Calculated properties

We ran PBEsol on HSE06 geometries on a Si vacancy (charge +1; spin moment 1 μB; 5.3 Å into the 4H-SiC from the interface; nearest its centre are C at 0.5 Å, C at 1.7 Å and C at 1.7 Å) in a stack of SiO2 on 4H-SiC(11-20) (remark: atoms' shifts narrowly missed their lab check; one small model of the interface; atoms move off their sites) and found that its average initial-state Si 2p BE shift due to the defect for the 4 atoms in the lower-valued of 2 groups 3.1 Å from its center is 0.27 eV, its defect-induced Si 2p XPS binding energy shift in the initial-state approximation for the one atom of the higher-valued of 2 types located 3.1 Å from the center of the defect is 0.90 eV, its initial-state ΔBE(Si 2p) due to the defect (avg. of 2 atoms, 3.2 Å from defect center) is 0.89 eV and its defect-induced C 1s BE shift in the initial-state approximation (one atom, 3.6 Å from the defect center) is 0.65 eV. When interstitial H (charge -1; 7.4 Å into the Si from the interface; nearest its centre are H at 0.0 Å, Si at 1.7 Å and Si at 2.5 Å) in a stack of Al2O3 on Si(001) is calculated with PBEsol on HSE06 geometries (remark: atoms' shifts narrowly missed their lab check; one small model of the interface), the defect-induced Si 2p BE shift in the initial-state approximation (one atom, 4.2 Å from the defect center) is -0.52 eV and the initial-state ΔBE(Si 2p) due to the defect (avg. of 5 atoms, 4.4 Å from defect center) is -0.27 eV. When a Si vacancy (charge -1; spin moment 1 μB; 0.9 Å into the Si from the interface; nearest its centre are Si at 1.3 Å, Si at 1.9 Å and O at 1.9 Å) in a stack of SiO$_{2}$/Si(111) is calculated with PBEsol on HSE06 geometries (remark: atoms' shifts narrowly missed their lab check; one small model of the interface; the carrier is trapped on other atoms nearby), the defect-induced Si 2p BE shift in the initial-state approximation (one atom, 3.3 Å from the defect center) is -0.32 eV, the defect-induced Si 2p BE shift in the initial-state approximation (one atom, 3.5 Å from the defect center) is -0.30 eV, the defect-induced O 1s BE shift in the initial-state approximation (one atom, 3.6 Å from the defect center) is -0.41 eV, the defect-induced Si 2p BE shift in the initial-state approximation (one atom, 3.7 Å from the defect center) is -0.26 eV, the defect-induced Si 2p core-level binding energy shift (initial-state approximation, single atom at 3.8 Å from the defect centre, lower-valued of 2 groups there) is -0.41 eV and the defect-induced Si 2p core-level binding energy shift (initial-state approximation, mean of 2 atoms at 3.8 Å from the defect centre, higher-valued of 2 groups there) is -0.23 eV. We ran PBEsol on HSE06 geometries on an O vacancy (charge 0; 0.6 Å into the amorphous SiO2 from the interface; nearest its centre are Si at 1.2 Å, Si at 1.3 Å and O at 2.3 Å) in a stack of SiO$_{2}$/Si$_{0.75}$Ge$_{0.25}$(110) strained to Si (remark: atoms' shifts narrowly missed their lab check; one small model of the interface) and found that its defect-induced Si 2p XPS binding energy shift in the initial-state approximation for the one atom of the higher-valued of 2 types located 3.1 Å from the center of the defect is 0.27 eV, its defect-induced Si 2p BE shift in the initial-state approximation (one atom, 3.2 Å from the defect center) is 0.11 eV, its defect-induced Si 2p core-level binding energy shift (initial-state approximation, single atom at 3.3 Å from the defect centre, lower-valued of 2 groups there) is 0.02 eV, its defect-induced Si 2p XPS binding energy shift in the initial-state approximation for the one atom of the higher-valued of 2 types located 3.3 Å from the center of the defect is 0.16 eV, its defect-induced O 1s core-level binding energy shift (initial-state approximation, single atom at 3.4 Å from the defect centre, lower-valued of 2 groups there) is -0.04 eV and its defect-induced O 1s XPS binding energy shift in the initial-state approximation for the one atom of the higher-valued of 2 types located 3.4 Å from the center of the defect is 0.05 eV. We ran PBEsol on HSE06 geometries on a Si dangling bond (backed by three Si) with N in place of the Si (charge 0; 1.2 Å into the Si from the interface; nearest its centre are N at 0.0 Å, Si at 1.8 Å and Si at 1.8 Å) in a stack of HfO$_{2}$/Si(001) (remark: atoms' shifts narrowly missed their lab check; one small model of the interface) and found that its initial-state ΔBE(Si 2p) due to the defect (avg. of 3 atoms, 1.8 Å from defect center) is 0.45 eV, its defect-induced O 1s BE shift in the initial-state approximation (one atom, 2.8 Å from the defect center) is 0.06 eV, its initial-state ΔBE(Si 2p) due to the defect (avg. of 2 atoms, 3.1 Å from defect center) is -0.33 eV, its defect-induced Si 2p core-level binding energy shift (initial-state approximation, single atom at 3.5 Å from the defect centre, lower-valued of 2 groups there) is -0.20 eV, its defect-induced Si 2p core-level binding energy shift (initial-state approximation, mean of 2 atoms at 3.5 Å from the defect centre, higher-valued of 2 groups there) is -0.04 eV and its initial-state ΔBE(Si 2p) due to the defect (avg. of 2 atoms, 3.7 Å from defect center) is -0.06 eV.